Computed values

With ωB97M-V/C-PCM//B3LYP-D4, we obtain for the splitting of the Ge–N bond of GeF3-NH2 (a molecular model of the oxidised surface of germanium nitride) on reaction with HF in water (3 extra explicit H2O, [etchant] = 1 M, associative pathway) (remark: this method missed its lab check) a ΔG(TS4) relative to reactants at infinite separation, Ge-N breaks, 3 H transfers, 25 °C of -5.8 kJ mol⁻¹ and a Gibbs energy ΔG of the post-reactive complex relative to the reactants at infinite separation (25 °C) of -96.2 kJ mol⁻¹.
With PBE0-D3(BJ)/SMD//B3LYP-D4, we obtain for the attack of the HO2⁻ anion on the Si-N bond of the silicon nitride model cluster Si(NH2)F2-N(SiH3)2 in aqueous solution, cleaving it with the O-O bond of the anion preserved (3 extra explicit H2O, [etchant] = 1 M, associative pathway) (remark: this method missed its lab check; in ωB97M-V/SMD it lies below a neighboring minimum, so is no barrier from that side) a ΔG_TS4 relative to the sum of the isolated reactants (transfer of 2 H, T = 25 °C) of -5.0 kJ mol⁻¹.
With ωB97M-V/SMD//B3LYP-D4, we obtain for the oxidative attack of aqueous HO2⁻ on the Ga–As bond of the Ga(OH)2(H2O)–AsH2 cluster model of GaAs (1 M etchant, +3 explicit H2O, multi-step oxidation) (remark: this method missed its lab check; includes the metal's uptake of water; the metal may hold too few waters) a ΔG(TS4) relative to reactants at infinite separation, Ga-As breaks, 2 H transfers, 25 °C of -257.3 kJ mol⁻¹.
With ωB97M-V/SMD//B3LYP-D4, we obtain for hydrolytic Si–N scission by the acid H3O⁺(aq) in a SiF3-NHSiH3 cluster representing silicon nitride (6 extra explicit H2O, [etchant] = 1 M, associative pathway) (remark: this method missed its lab check; no saddle was found, so a constrained structure stands in for it) a Gibbs free energy of the fourth transition state (Si-N bond cleavage) relative to the separated reactants at 25 °C of 5.8 kJ mol⁻¹.